{"formula": "B2AsSb", "sg": "P-4m2", "xc": "evGW0@PBEsol", "calculated band gap [eV]": 1.33}
{"formula": "AgCd2AlSe4", "sg": "I-4", "case": "at 2 GPa", "xc": "evGW0@r²SCAN", "calculated band gap [eV]": 1.98}
{"formula": "rhombohedral ordered Mg0.2Cd0.8Te", "sg": "R3m, rhombohedral", "case": "+1.5% uniaxial strain along [1-100]", "xc": "HSE06", "calculated band gap [eV]": 1.66}
{"formula": "Mg3V2O8", "sg": "Cmce", "case": "+1% biaxial strain in the (100) plane", "experiment": "unstrained Mg3V2O8 (Cmce): optical gap = 3.85 eV (fundamental absorption boundary, optical absorption)", "xc": "PBEsol", "calculated band gap [eV]": 3.33}
{"formula": "ferruccite (sodium fluoborate)", "sg": "Cmcm, orthorhombic", "case": "at 1.5 GPa", "xc": "PBE0", "calculated band gap [eV]": 11.32}
{"formula": "monoclinic Na3TaSeS3", "sg": "Cm, monoclinic", "xc": "HSE06", "calculated band gap [eV]": 3.49}
{"formula": "BeZn2CdSeTe3", "sg": "Pm", "case": "at 4 GPa", "xc": "HSE12", "calculated band gap [eV]": 2.22}
{"formula": "cubic Ru4AlGe3", "sg": "Im-3m, cubic", "xc": "PBEsol", "calculated band gap [eV]": 0.00}